Simulation summary

When tetragonal Ca<sub>2</sub>InRh<sub>4</sub>Sb<sub>3</sub> [No. 115] is calculated with HSEsol, the density of states N(E) averaged over approximately E<sub>F</sub> ± 0.4 eV is 0.444 states/eV per atom.
When Mo<sub>Nb</sub> in hexagonal Au<sub>2</sub>Nb [No. 191] (1 of 9 replaced) is calculated with SG4, the density of states N(E) averaged over approximately E<sub>F</sub> ± 0.4 eV is 0.435 states/eV per atom.
We ran WC on Ag substituting for Cu (site 3 of 5) in Pt7Cu5 [P4mm] (20% Ag) and found that its density of states N(E) averaged over approximately E<sub>F</sub> ± 0.4 eV is 0.975 states/eV per atom.
We ran r2SCAN on Fe<sub>Pd</sub> in tetragonal PdPt<sub>5</sub> [No. 123] (1 of 4 replaced) (remark: doubtful) and found that its density of states N(E) averaged over approximately E<sub>F</sub> ± 0.4 eV is 1.331 states/eV per atom and its net magnetic moment of the simulation cell (spin only) is 7.634 μ_B.